Simulation summary

According to r2SCAN+rVV10, the band of the bend of OH bonded to Si (mixed with the Si-O stretch of OH bonded to Si; bend of CH bonded to two C and Hf; one mode per cell) at the reacting site after the step O-H* + HfCp2Me2 → O-Hf(C5H5)2Me* + CH4 on α-cristobalite SiO2(101) with 4.9 single silanols per nm² (1.6 nm² cell) (remark: the product may have lower forms) has a share of the named motion in the band of 35 %.
At the RPBE//rev-vdW-DF2 level, the reaction Si3H8* → SiH3SiH2* + SiH3* on Ni/Si-terminated NiSi(111) precovered with 1.9 (EtCp) per nm² (slab cell with a surface area of 1.54 nm²) (remark: the barrier may be too high, as the path starts above the reactants' lowest state; the saddle has no imaginary mode on a rigid slab; an earlier saddle may be higher; the reactant is unbound in this method, so this means little) shows an activation barrier from the adsorbed reactant of 0.60 eV.
According to DFT (r2SCAN), an O atom (bonded to 1 Ga and 3 Zn; 3.39 Å from the defect) at an O vacancy (charge +2; the missing O was bonded to 1 Ga and 3 Zn; nearest metals Zn at 2.3 Å, Zn at 2.4 Å, Zn at 2.5 Å, Ga at 3.1 Å and Zn at 3.4 Å) in amorphous ternary oxide containing gallium and zinc in a mole ratio of 1 to 5 (remark: such values missed their lab check; a learned potential made the glass; includes a lasting rearrangement of the glass) has a quadrupole coupling C_Q of ¹⁷O of 1.77 MHz and a field-gradient asymmetry η of 0.88.
According to r2SCAN+rVV10, In-substituted Zn₀.₆₇Mg₀.₃₃O in the rocksalt structure (cation-site occupancy: 12.5% In, 6.25% compensating vacancies) (zero external stress, random alloy modelled by one Zn₂₃Mg₁₆In₆O₄₈ SQS) has an effective coordination number of O of 5.4 and a mean bond length of O of 2.118 Å.
At the DFT (r2SCAN) level, ZnO (wurtzite), Na content 16.7% and B content 16.7% of cation sites (stress-free, single Zn₃₂Na₈B₈O₄₈ special quasirandom structure, lowest-barrier path found without constraints for polarization reversal in 48 formula units) (remark: not checked against measurements) shows a switching barrier of 58.6 meV per formula unit.
At the RPBE//rev-vdW-DF2 level, the reaction SiH3N(CH3)2* → N(CH3)2* + SiH3* on Ru/Si-terminated CsCl-type RuSi(110) precovered with 2.1 tmm per nm² (0.97 nm² cell, tmm: trimethylenemethane) (remark: an adsorbed state may be short-lived; it may split as it lands; the layer rearranges into a higher form than its reference, and a lower one may exist; only an estimate, as no saddle converged) shows an activation barrier from the adsorbed reactant of 2.06 eV.
At the hybrid DFT (HSE06) level, near-interface oxygen vacancy in a-ZrO₂/a-SiO₂ (within a-ZrO₂, 2.0 Å beyond interface 2, first shell of 3 Zr) (remark: one site in one model; a metastable level; the glass itself may hold the carrier; not converged with the cell's size; a lower structure may be missing; this method missed its lab check; includes rebonding) shows a vertical level above valence band of amorphous ZrO2 (charge +1 to +2) of 2.96 eV, a relaxation energy after the vertical transition (charge +1 to +2) of 2.05 eV and a mass-weighted displacement ΔQ between the charge states (+2/+1) of 8.6 amu^½ Å.
At the r2SCAN with HSE06 band edges level, an interstitial Co atom in tetragonal hafnia (remark: a lower state may be missing; less sure for a partly filled d or f shell; the host's gap may be too narrow) shows a transition level above valence band (+6/+5) of 1.39 eV, a transition level below conduction band (+6/+5) of 4.98 eV, a transition level above valence band (+5/+3) of 2.07 eV, a transition level below conduction band (+5/+3) of 4.29 eV, a transition level above valence band (+3/+2) of 2.57 eV and a transition level below conduction band (+3/+2) of 3.80 eV.